Computed values

Compound & Symmetry & System & Theory & Remark & Result \\
\hline
Ni(iPr-amd)2 adsorbed on Ni/Si-terminated NiSi(111) precovered with 2.6 H per nm² & - & 1.54 nm² cell, iPr-amd: N,N'-diisopropylacetamidinate & rev-vdW-DF2 & the surface itself rearranges; the layer rearranges into a higher form than its reference, and a lower one may exist & shortest Ni–Si bond length between adsorbate and surface 2.23 Å; shortest bond between an Ni atom of the adsorbate and an Ni atom of the surface 2.66 Å; shortest N–Ni bond length between adsorbate and surface 2.04 Å; shortest N–Si bond length between adsorbate and surface 1.82 Å; maximum C-C bond length within the adsorbate 1.54 Å; d$_{max}$(Ni-N) within the adsorbate 2.06 Å \\
SiH$_{2}$Cl* dissociation to SiHCl* + H* at the (110) surface of molybdenum & - & - & harmonic transition-state theory on rev-vdW-DF2 & this method missed its lab check on barriers & log10 of the forward rate coefficient in s⁻¹ at 200 °C 11.6; log10 of the forward rate coefficient in s⁻¹ at 300 °C 11.8; log10 of the forward rate coefficient in s⁻¹ at 400 °C 12.0; log10 of the backward rate constant in site⁻¹ s⁻¹ at 300 °C and unit coverages 8.3 \\
InGaZnO$_{4}$ (indium gallium zinc oxide) & P2/m & N-N pair (N$_\text{O}$–N$_\text{O}$), Ga and Zn ordered in rows, charge +3, spin 1/2, on the O site with 2 Ga and 2 Zn at a mean 1.99 Å and the O site with 1 Ga and 3 In at a mean 2.15 Å, about Cs symmetry, nucleus: Ga with 3 O at 1.80 to 1.83 Å and 1 N at 1.98 Å, 2.47 Å from the atom with the most spin & r2SCAN on HSE06 geometries & the isotropic part lacks core polarization; in a test radical the isotropic part was over 25% off the all-electron value & Fermi contact term for ⁶⁹Ga 324 MHz; Ga-69 dipolar hyperfine constant A$_{dip}$ (A∥ = A$_{iso}$ + 2A_dip) 26.9 MHz \\
the reaction Cu(acac)2* + O* → Cu(CH3C(O)CHC(CH2)O)(acac)* + OH* on Cu(111) & - & acac: acetylacetonate & harmonic transition-state theory on optB88-vdW//rev-vdW-DF2 & the same calculation in rev-vdW-DF2 missed its lab check on barriers; the barrier may be too low, as DFT didn't follow the whole path & log10 of the backward rate constant in site⁻¹ s⁻¹ at 300 °C and unit coverages 6.7 \\